{"formula": "KInTe2", "sg": "I4/mcm, tetragonal", "xc": "HSE06+D3", "computed energy gap [eV]": 1.72}